Simulation summary

AsNSr₂Zn(100) surface [P2₁/m, no. 11], slab thickness = 13.0 Å | r2SCAN | E_vac − E_VBM 2.23 eV
potassium bismuth oxide KBiO₂ [C2/c, no. 15], tin-for-bismuth substitution, site fraction 1/8 | r2SCAN+rVV10 | substitutional energy 0.09 eV
intermetallic NbMnRuIr [F4̄3m, no. 216] | r2SCAN | density of states N(E) averaged over approximately E_F ± 0.2 eV 0.186 states/eV per atom | ⟨v_F⟩ 4.694 10⁵ m/s | spin polarization near the Fermi level -4.66 % | G_Hill 105.8 GPa | aggregate Young's modulus Y (VRH) 276.4 GPa | elastic modulus C11 341.5 GPa
Al₂Cu₂PtRhTi₂ [P4̄m2, no. 115], silver-for-platinum substitution, site fraction 1/4 | PBEsol | density of states N(E) averaged over approximately E_F ± 0.4 eV 0.535 states/eV per atom
Zr2TiGeO8 [C222], neutral Ti interstitial, 48-atom cell, from the pure elements | r2SCAN (remark: doubtful) | formation enthalpy 0.45 eV
intermetallic Ir₈Cu(110) surface [I4/mmm, no. 139], slab thickness = 11.4 Å | BLYP | work function φ 5.27 eV
SSe₄TeY₄ [Cm, no. 8] | PBEsol | V/N 28.0 Å³ per atom
BaSb2Al2O7 [R32] | r2SCAN | E_form -2.61 eV/atom
ordered Cd₀.₅Hg₀.₅Te [P2₁/c, no. 14], two-dimensional structure, 3 monolayers | GAM | E_vac − E_VBM 5.15 eV
Zn2SiO4-V [Imma], As substituting for Si, 1 in 4 | r2SCAN | computed widest band gap in the vicinity of the Fermi level 1.057 eV | computed highest occupied to lowest unoccupied eigenvalue gap 0.189 eV; vs experiment: undoped Zn2SiO4 (willemite, R-3): band gap 5.4 eV
Co6Pt2Ni [C2/m] | EAM (force field) | G_Hill 55.84 GPa | aggregate Young's modulus Y (VRH) 152.5 GPa | Hill-averaged Poisson ratio 0.365 | longitudinal sound speed in the polycrystalline material 4.562 km s⁻¹ | aggregate shear-wave velocity V_S 2.103 km s⁻¹ | Debye temperature from elastic constants 310.5 K
CaAg2In, (10-10) film, about 8 Å thick (on the ordered crystal's own axes), with Cd for the outermost Ag | HSE06 | density of states N(E) averaged over approximately E_F ± 0.2 eV 0.383 states/eV per atom
Hf3Cu [P4/mmm] | PBEsol | E_form -0.09 eV/atom
iron aluminum germanide Fe₃Al₂Ge [P6₃/mmc, no. 194], (101̄0) facet, slab thickness = 8.4 Å | HSE06 | computed bandgap 0.00 eV
intermetallic Hf₄Zn₂In₅ [P2/m, no. 10] | r2SCAN | E_form -0.26 eV/atom
intermetallic Sr₂Au₇Zn [P4̄m2, no. 115], neutral vacancy on the strontium sublattice, 30-site supercell, all Δμ = 0 relative to the elemental phases | PET-OMat-S (machine-learned potential) | formation enthalpy 3.33 eV
Hf2AsP [R3m], (11-20) surface, 7.3 Å film | PBEsol | work function φ 4.10 eV
SrIn2Bi, (100) film, about 10 Å thick (on the ordered crystal's own axes), with Al for the outermost In | HISS+SOC | computed bandgap 0.00 eV
Cd₃HgSe₂Te₂ [Cmm2, no. 35], sulfur-for-tellurium substitution, site fraction 1/8 | MACE-MPA-0 (machine-learned potential) | substitutional energy -0.15 eV
intermetallic Nb₅Mo₄Ru [P4/mmm, no. 123] | SevenNet-l3i5 (machine-learned potential) | compression modulus 228 GPa
ordered In₀.₆Al₀.₄N [R3̄m, no. 166], neutral vacancy on the indium sublattice (site 1 of 2), simulation box of 40 atoms | TM | computed widest band gap in the vicinity of the Fermi level 1.010 eV | computed highest occupied to lowest unoccupied eigenvalue gap 0.000 eV; vs experiment: In0.6Al0.4N (alloy, P63mc): optical gap 2.3 eV (film, 298 K, apparent gap, high residual carrier concentration, optical transmittance)
calcium gold gallium germanide CaAu₂GaGe [P4/nmm, no. 129], neutral gold on the germanium site, simulation box of 30 atoms | r2SCAN | density of states N(E) averaged over approximately E_F ± 0.4 eV 0.392 states/eV per atom
MgAg2GeO4 [I-4], (100) surface, 7.5 Å film | r2SCAN | CBM depth below vacuum 5.16 eV
CsRbTeF6 [P3], neutral Li interstitial, 27-atom cell | DD-RSH-CAM (remark: doubtful) | computed widest band gap in the vicinity of the Fermi level 4.716 eV
Hg₅S₃Se₃Zn [P3m1, no. 156], phosphorus-for-sulfur substitution (site 3 of 3), site fraction 1/9 | PBEsol | substitutional energy 1.44 eV
BaPdP [P213], neutral C interstitial, 24-atom cell | r2SCAN | displacement d_max of the most displaced host atom 0.593 Å
D03 Fe₃Si | HSE06 | maximum spin magnetic moment on a single atom 2.936 Bohr magnetons; vs experiment: ordered moment 2.3 μB (D03, for Fe, B site, approximate, neutron diffraction)
intermetallic Ca₂Rh(111) surface [Fm3̄m, no. 225], slab thickness = 15.7 Å | HSEsol | density of states N(E) averaged over approximately E_F ± 0.2 eV 0.657 states/eV per atom
As₃In₅NSb(112̄0) surface [R3m, no. 160], slab thickness = 6.3 Å | SG4 | E_vac − E_VBM 4.71 eV
scandium zinc silicide Sc₃Zn₄Si₂ [P6̄2m, no. 189], (101̄0) facet, slab thickness = 16.7 Å | LDA (remark: doubtful: it includes the strain energy of another functional's geometry) | surface energy 2.01 J/m²
Sc7In [Fm-3m], neutral Sc vacancy (next to 2 In and 10 Sc), 32-atom cell, Sc-rich | r2SCAN | formation enthalpy 1.90 eV
Mn2Rh3Si [Cmmm], (010) surface, 12.6 Å film | PBEsol | density of states N(E) averaged over approximately E_F ± 0.2 eV 0.586 states/eV per atom | spin polarization near the Fermi level 35.30 % | maximum spin magnetic moment on a single atom 3.977 Bohr magnetons